Computed values

r²SCAN run on Th5Pt4Cd intermetallic in Pmmm, no. 47 finished: volume = 26.1 Å³/atom
r²SCAN+rVV10 run on zinc gallium selenide (ZnGaSe2) in Cmc21, no. 36, spin polarisation off finished: volume = 23.9 Å³/atom
r²SCAN+rVV10 run on ScTeI7 in P-1, no. 2 finished: volume = 39.9 Å³/atom
r²SCAN run on manganese niobium nitride (MnNb2N3) in Cmcm, no. 63 finished: volume = 10.5 Å³/atom